Crystal; Symmetry; System; Method; Remark; Result; experiment
monoclinic CuSO4 (copper sulfate); P21/m; -; r²SCAN+D3(BJ); not the ground state; largest spin moment on one atom 0.671 μB; CuSO4 (Pnma): ordered moment = 0.83 μB (for Cu, 4.2 K)
VCo3; Pm-3m; Hf substituting for V, 25% Hf; optB86b-vdW; -; density of states within about 0.4 eV of the Fermi level 1.133 states/eV per atom; -
La3PdAl3Si2; P31m; neutral Al-on-Si antisite, 27-atom cell, from the pure elements; PET-OMat-S (machine-learned potential); -; formation energy 0.68 eV; -
LiFeSi2O6; C2/c; -; r²SCAN+rVV10; not the ground state; magnetic moment 0.50 μB/atom; -
triclinic Cu2ZnSiTe4; P1; -; HSE; -; "lattice constant a 7.326 Å; lattice constant b 7.329 Å; lattice constant c 8.506 Å; density 5.624 g/cm³; mean distance to the nearest neighbour 2.560 Å; mean distance from Te to its 4 nearest neighbours 2.599 Å"; Cu2ZnSiTe4 (tetragonal): density = 5.795 g/cm³ (from X-ray cell)
tetragonal YHf4Ru5; P4/mmm; (110) slab, 4.6 Å film; DFT-LDA; doubtful: it includes the strain energy of another functional's geometry; surface energy 2.46 J/m2; -
monoclinic BaLa5Sb6; C2/m; -; HSE; -; density of states within about 0.4 eV of the Fermi level 0.413 states/eV per atom; -
Rb3Li2I5; Immm; -; PET-OMAD-S (machine-learned potential); without LO-TO splitting; highest zone-center phonon 301 cm-1; -
In2CuAu3Sn3; P3m1; -; r²SCAN+SOC; -; density of states within about 0.4 eV of the Fermi level 0.333 states/eV per atom; -
hexagonal Nb3CN2; P-62m; (10-10) slab, 4.4 Å film; r²SCAN; -; "mean distance to the nearest neighbour 2.115 Å; distance between the film's outermost nuclei 2.783 Å; shortest distance between two atoms 2.073 Å"; -
tetragonal MoFe3Si2; P4/mmm; -; r²SCAN; -; density of states within about 0.4 eV of the Fermi level 0.521 states/eV per atom; -
monoclinic MoCl4 (molybdenum tetrachloride); C2/m; -; HSE; -; calculated band gap 1.00 eV; -
hexagonal CuZn15; P-6m2; Sn dopant on a Zn site (SnZn) (site 1 of 5), 1 in 45; r²SCAN+rVV10; -; density of states within about 0.4 eV of the Fermi level 0.196 states/eV per atom; -
LiFePb2O6; -; (010) film, about 8 Å thick (on the ordered crystal's own axes), with Sn for the outermost Pb; PBEsol+DMFT; -; calculated band gap 0.00 eV; -
Ca2AsI; R-3m; (11-20) surface, 8.7 Å film; GGA-PBEsol; -; surface energy 0.72 J/m2; -
In2GaSe3; C2/m; neutral Ga vacancy, 36-atom cell; r²SCAN+D3(BJ)-ATM; -; "net spin moment of the cell 1 μB; largest spin moment on one atom 0.460 μB"; -
ZrHgS2; R-3m; (11-20) surface, 3.6 Å film; GGA-PBEsol; -; ionization potential 4.92 eV; -
PdCu3Ga3; P63/m; -; LDA (VWN); -; density of states within about 0.4 eV of the Fermi level 0.280 states/eV per atom; -
monoclinic Sr2Y2Au2Se3S3; Pm; -; HSE; -; volume 25.1 Å³/atom; -
Zr5NbC6; C2/m; N substituting for C (site 2 of 2), 1 in 18; r²SCAN; -; density of states within about 0.4 eV of the Fermi level 0.215 states/eV per atom; -
monoclinic Nb3MoRu; C2/c; vanadium dopant on a Mo site, 1 in 6; GGA-PBEsol; -; density of states within about 0.4 eV of the Fermi level 0.532 states/eV per atom; -
tetragonal Zr4Al; I4/m; (001) slab, 6.4 Å film; r²SCAN; -; "mean distance to the nearest neighbour 2.975 Å; distance between the film's outermost nuclei 4.182 Å; shortest distance between two atoms 2.958 Å"; -
monoclinic Al6P3As2Sb; Cm; neutral Sb-on-Al antisite defect (SbAl) (site 2 of 6), 72-atom cell; r²SCAN+SOC; -; "calculated widest gap near the Fermi level 0.433 eV; calculated gap between filled and empty levels 0.433 eV"; -
monoclinic LuH2O2Cl; P21/m; neutral Cl-site vacancy (VCl), 24-atom cell; HSE; -; "calculated widest gap near the Fermi level 4.167 eV; calculated gap between filled and empty levels 0.649 eV; net spin moment of the cell 1 μB; largest spin moment on one atom 0.050 μB"; -